When the reaction HfCl4 → HfCl3* + Cl* at a full inhibitor layer of phenylphosphonic acid (bound by PhPO3H2 + OH* → PC6H5O3* + H* + H2O; 3.3 per nm²), less one molecule per cell, on amorphous HfO2 surface with an OH density of 6.7 nm⁻² (A = 1.19 nm² per cell) is calculated with r2SCAN+rVV10 (remark: not checked against measurements; in the adsorbed product the ligand only bridges to the surface; one patch of a glass that a learned potential made), the E(adsorbed products) − E(separated reactants) is -1.07 eV.